LAK on r2SCAN geometries predicts that an In atom (neighbours O at 2.03, 2.05, 2.22, 2.26, 2.27 and 2.60 Å; nearest metal Zn at 3.13 Å; 4.59 Å from the defect) at an O vacancy holding one H (charge 0; as H on metal; the missing O was bonded to 2 In and 1 Ga; nearest metals In at 1.7 Å, In at 2.1 Å, Ga at 2.9 Å, Zn at 3.0 Å and Ga at 3.1 Å) in InGaZnO₄ (amorphous, low density, 5.53 g/cm³) (remark: not checked against measurements; a learned potential made the glass; it may ionize in a larger cell; the isotropic part lacks core polarization; this form is never the stable one in HSE06) has an isotropic ¹¹⁵In HFCC of 67.0 MHz, a principal value of A(¹¹⁵In) with the smallest magnitude of 66.1 MHz, a ¹¹⁵In HFCC (intermediate-magnitude principal component) of 66.6 MHz and a ¹¹⁵In hyperfine coupling tensor principal component (largest in magnitude) of 68.3 MHz.

LAK on r2SCAN geometries gives an In atom (neighbours O at 2.06, 2.07, 2.20 and 2.24 Å; nearest metal In at 2.98 Å; 1.99 Å from the defect) at an O vacancy holding one H (charge 0; as H on metal; the missing O was bonded to 4 In; nearest metals In at 1.9 Å, In at 2.0 Å, In at 2.5 Å, In at 2.9 Å and In at 4.1 Å) in amorphous In-Ga-Zn oxide (In:Ga:Zn = 10:1:1) (remark: not checked against measurements; a learned potential made the glass; it may ionize in a larger cell; the isotropic part lacks core polarization; this form is never the stable one in HSE06) an isotropic ¹¹⁵In HFCC of 1695 MHz, a principal value of A(¹¹⁵In) with the smallest magnitude of 1633 MHz, a ¹¹⁵In HFCC (intermediate-magnitude principal component) of 1644 MHz and a ¹¹⁵In hyperfine coupling tensor principal component (largest in magnitude) of 1807 MHz.

DFT (r2SCAN) gives an In atom (neighbours O at 2.02, 2.08, 2.20 and 2.24 Å; H at 2.28 Å; nearest metal In at 3.03 Å; 2.13 Å from the defect) at an O vacancy holding one H (charge 0; as H on metal; the missing O was bonded to 3 In and 1 Zn; nearest metals In at 2.0 Å, In at 2.1 Å, In at 2.4 Å, Zn at 2.5 Å and Zn at 3.5 Å) in amorphous In-Ga-Zn oxide (In:Ga:Zn = 2:1:1) (remark: not checked against measurements; a learned potential made the glass; it may ionize in a larger cell; this method's Ga and In couplings were 30 to 70% too small in two measured radicals; the isotropic part lacks core polarization; this form is never the stable one in HSE06) an isotropic ¹¹⁵In HFCC of 967 MHz, a principal value of A(¹¹⁵In) with the smallest magnitude of 929 MHz, a ¹¹⁵In HFCC (intermediate-magnitude principal component) of 937 MHz and a ¹¹⁵In hyperfine coupling tensor principal component (largest in magnitude) of 1035 MHz.

HSE06 on r2SCAN geometries predicts that an In atom (neighbours O at 2.11, 2.13, 2.19 and 2.23 Å; nearest metal Ga at 3.12 Å; 2.22 Å from the defect) with the most spin in its sphere at an O vacancy with one H 3.1 Å away (charge 0; as H on metal; the missing O was bonded to 1 In, 1 Ga and 2 Zn; the metals nearest to the vacant site are Zn at 1.9 Å, In at 2.2 Å, In at 2.4 Å, Ga at 2.7 Å and Ga at 3.4 Å) in amorphous In-Ga-Zn oxide (In:Ga:Zn = 4:2:3) (remark: not checked against measurements; a learned potential made the glass; it may ionize in a larger cell; this method's Ga and In couplings were 30 to 70% too small in two measured radicals; the isotropic part lacks core polarization; this form is never the stable one in HSE06) has an isotropic ¹¹⁵In HFCC of 3489 MHz, a principal value of A(¹¹⁵In) with the smallest magnitude of 3415 MHz, a ¹¹⁵In HFCC (intermediate-magnitude principal component) of 3419 MHz and a ¹¹⁵In hyperfine coupling tensor principal component (largest in magnitude) of 3633 MHz.

HSE06 on r2SCAN geometries gives an In atom (neighbours O at 2.09, 2.10, 2.18, 2.26 and 2.27 Å; nearest metal Ga at 3.04 Å; 3.14 Å from the defect) at an O vacancy (charge +1; the missing O was bonded to 3 Ga; nearest metals Ga at 1.6 Å, Ga at 1.8 Å, Ga at 2.1 Å, In at 3.1 Å and Ga at 3.6 Å) in amorphous In-Ga oxide (In:Ga = 1:2) (remark: not checked against measurements; a learned potential made the glass; it may ionize in a larger cell; this method's Ga and In couplings were 30 to 70% too small in two measured radicals; the isotropic part lacks core polarization; this form is never the stable one in HSE06) an isotropic ¹¹⁵In HFCC of 105 MHz, a principal value of A(¹¹⁵In) with the smallest magnitude of 103 MHz, a ¹¹⁵In HFCC (intermediate-magnitude principal component) of 103 MHz and a ¹¹⁵In hyperfine coupling tensor principal component (largest in magnitude) of 110 MHz.

LAK on r2SCAN geometries predicts that an In atom (neighbours O at 2.09, 2.19, 2.26 and 2.30 Å; nearest metal Zn at 2.90 Å; 1.79 Å from the defect) with the most spin in its sphere at an O vacancy with one H 2.4 Å away (charge 0; as H on metal; the missing O was bonded to 2 In and 2 Zn; the metals nearest to the vacant site are In at 1.8 Å, In at 2.0 Å, In at 2.5 Å, Zn at 2.5 Å and Zn at 2.8 Å) in a-In–Ga–Zn–O with cation ratio In:Ga:Zn = 5:1:6 (remark: not checked against measurements; a learned potential made the glass; it may ionize in a larger cell; the isotropic part lacks core polarization; this form is never the stable one in HSE06) has an isotropic ¹¹⁵In HFCC of 2630 MHz, a principal value of A(¹¹⁵In) with the smallest magnitude of 2557 MHz, a ¹¹⁵In HFCC (intermediate-magnitude principal component) of 2564 MHz and a ¹¹⁵In hyperfine coupling tensor principal component (largest in magnitude) of 2770 MHz.

HSE06 on r2SCAN geometries gives an In atom (neighbours O at 2.12, 2.12, 2.21, 2.22, 2.30 and 2.33 Å; nearest metal Zn at 2.97 Å; 4.78 Å from the defect) at an O vacancy with one H 2.1 Å away (charge 0; as H on metal; the missing O was bonded to 4 Zn; the metals nearest to the vacant site are Zn at 1.9 Å, Zn at 2.0 Å, Zn at 2.1 Å, Zn at 2.4 Å and Zn at 2.7 Å) in a-InZnO (In:Zn = 1:5) (remark: not checked against measurements; a learned potential made the glass; it may ionize in a larger cell; this method's Ga and In couplings were 30 to 70% too small in two measured radicals; the isotropic part lacks core polarization; this form is never the stable one in HSE06) an isotropic ¹¹⁵In HFCC of 133 MHz, a principal value of A(¹¹⁵In) with the smallest magnitude of 132 MHz, a ¹¹⁵In HFCC (intermediate-magnitude principal component) of 133 MHz and a ¹¹⁵In hyperfine coupling tensor principal component (largest in magnitude) of 133 MHz.

HSE06 on r2SCAN geometries predicts that an In atom (neighbours O at 2.14, 2.17, 2.24, 2.26 and 2.28 Å; H at 1.83 Å; nearest metal Ga at 3.01 Å; 1.83 Å from the defect) at an O vacancy holding one H (charge 0; as H on metal; the missing O was bonded to 3 In; nearest metals In at 2.0 Å, In at 2.1 Å, In at 2.1 Å, Ga at 3.5 Å and In at 3.8 Å) in a-In–Ga–Zn–O with cation ratio In:Ga:Zn = 3:1:1 (remark: not checked against measurements; a learned potential made the glass; it may ionize in a larger cell; this method's Ga and In couplings were 30 to 70% too small in two measured radicals; the isotropic part lacks core polarization; this form is never the stable one in HSE06) has an isotropic ¹¹⁵In HFCC of 170 MHz, a principal value of A(¹¹⁵In) with the smallest magnitude of 159 MHz, a ¹¹⁵In HFCC (intermediate-magnitude principal component) of 159 MHz and a ¹¹⁵In hyperfine coupling tensor principal component (largest in magnitude) of 191 MHz.

HSE06 on r2SCAN geometries predicts that an In atom (neighbours O at 2.10, 2.12, 2.15, 2.18 and 2.23 Å; nearest metal In at 3.04 Å; 2.2 Å from the defect) at an O vacancy with one H 3.6 Å away (charge 0; as H on metal; the missing O was bonded to 4 In; the metals nearest to the vacant site are In at 2.0 Å, In at 2.2 Å, In at 2.4 Å, In at 2.5 Å and In at 3.5 Å) in a-InZnO (In:Zn = 5:1) (remark: not checked against measurements; a learned potential made the glass; it may ionize in a larger cell; this method's Ga and In couplings were 30 to 70% too small in two measured radicals; the isotropic part lacks core polarization; this form is never the stable one in HSE06) has an isotropic ¹¹⁵In HFCC of 864 MHz, a principal value of A(¹¹⁵In) with the smallest magnitude of 825 MHz, a ¹¹⁵In HFCC (intermediate-magnitude principal component) of 826 MHz and a ¹¹⁵In hyperfine coupling tensor principal component (largest in magnitude) of 940 MHz.

HSE06 on r2SCAN geometries gives an In atom (neighbours O at 2.09, 2.11, 2.16, 2.20 and 2.25 Å; nearest metal In at 3.20 Å; 3.62 Å from the defect) at an O vacancy with one H 3.6 Å away (charge 0; as H on metal; the missing O was bonded to 3 In; the metals nearest to the vacant site are In at 2.0 Å, In at 2.0 Å, In at 2.7 Å, In at 3.4 Å and In at 3.5 Å) in a-InZnO (In:Zn = 2:1) (remark: not checked against measurements; a learned potential made the glass; it may ionize in a larger cell; this method's Ga and In couplings were 30 to 70% too small in two measured radicals; the isotropic part lacks core polarization; this form is never the stable one in HSE06) an isotropic ¹¹⁵In HFCC of 52.3 MHz, a principal value of A(¹¹⁵In) with the smallest magnitude of 50.5 MHz, a ¹¹⁵In HFCC (intermediate-magnitude principal component) of 50.8 MHz and a ¹¹⁵In hyperfine coupling tensor principal component (largest in magnitude) of 55.7 MHz.